DFT-LDA gives a neutral C-on-Cl antisite in a sheet of CoC4N2H4Cl2 (26-atom cell, from the pure elements) (remark: doubtful: it includes the strain energy of another functional's geometry) a formation energy of 4.10 eV.
DFT (r2SCAN) gives V_Ir[0] (next to 10 Ir and 2 Nb) in NbIr8 (I4/mmm) (27-atom simulation cell, Nb-rich chemical potentials) a formation energy of 1.96 eV.